Calculated properties

crystal  space group  system  functional  remark  result
zircon (ZrSiO4)  -  P-H pair (P_Si–H_i), charge 0, atom: O with 1 P at 1.63 Å and 2 Zr at 2.13 to 2.19 Å, 1.6 Å from the defect  HSE06 ΔSCF on r²SCAN geometries  such values missed their lab check  O 1s core-electron binding energy shift (ΔCEBE) relative to the pristine lattice 0.12 eV
tetragonal (P42/nmc) HfO2 co-doped with 12.5 at.% Y and 6.25 at.% Mo (cation basis)  -  stress-free, Hf26Y4Mo2O64 SQS supercell, one configuration  DFT-PBEsol  not checked against measurements; the tetragonal cell is distorted, and is tetragonal only on average  computed band gap (counting any defect levels) 2.28 eV
intermetallic OsAl  Pm-3m  Hf at the Al position  DFT-r2SCAN  not checked against measurements  Hf impurity formation energy, referenced to bulk Hf and bulk Al -0.44 eV
initially bare Si(100), with buckled dimers (p(2×2)), then modified (added HF: 6.8 per nm²)  -  recoil ejection of H from the surface, kick along the outward normal to the H atom, which has 1 H-Si bond to the surface and lies 1.88 Å below the highest atom, 1.18 nm² cell at 0 K  HSE06 on r²SCAN geometries  the same calculation in r2SCAN missed its lab check on differences between elements' cohesive energies  single-point removal energy of neutral H with no geometry optimization 3.50 eV